Simulation summary

a Ge vacancy near the interface of SiO2 on Si0.75Ge0.25(110) strained to Si, 8.7 Å into the Si0.75Ge0.25 from interface 1, at a site bonded to 2 Ge + 2 Si / HISS (remark: one site in one model; the same calculation in HSE06 missed its lab check) / defect transition level (+1/0) above EV of Si0.75Ge0.25: 0.08 eV / defect transition level (0/-1) above EV of Si0.75Ge0.25: 0.67 eV